Formula, Symmetry, Case, Functional, Remark, Result
ScN, "Fm-3m, No. 225", "in shear on (001) along [110], other stresses relaxed", RPBE, not checked against measurements; in r2SCAN an instability sets in before the peak, engineering shear strain at the peak stress 24.5 %
HfC, "Fm-3m, No. 225", "in shear on (001) along [110], other stresses relaxed", DFT (PBEsol), not checked against measurements, engineering shear strain at the peak stress 28 %
Si, "Fd-3m, No. 227", "ordered substitutional alloy with N occupying 1/16 of the Si sites, neutral Si15N cell of symmetry R3m, in shear on (111) along [11-2], other stresses relaxed", DFT (PBEsol), "not checked against measurements; the structure may change to another form before the highest stress; the cell distorts with no load, and only one orientation of that was followed; earlier instabilities weren't tested", engineering shear strain at the peak stress 29.3 %; change in the ideal shear strength from the pure host's -41.3 %
Ge3N4, "P63/m, No. 176", "β-Si3N4-type structure, in shear on (0001) along [-12-10], other stresses relaxed", RPBE, not checked against measurements, engineering shear strain at the peak stress 23.6 %
Al3Sc, Pm-3m, "L12 structure, in shear on (110) along [001], other stresses relaxed", r2SCAN meta-GGA, not checked against measurements; in r2SCAN an instability sets in before the peak, engineering shear strain at the peak stress 35 %
TiAl, P4/mmm, "L10 structure, in shear on (111) along [11-2], other stresses relaxed", DFT (PBEsol), not checked against measurements; in r2SCAN an instability sets in before the peak, engineering shear strain at the peak stress 21 %
CdSe, "P63mc, No. 186", "wurtzite structure, in shear on (0001) along [2-1-10], other stresses relaxed", r2SCAN meta-GGA, not checked against measurements, engineering shear strain at the peak stress 28 %
BeTe, F-43m, "in shear on (111) along [11-2], other stresses relaxed", DFT (PBEsol), not checked against measurements; another distortion may set in much earlier, engineering shear strain at the peak stress 52.5 %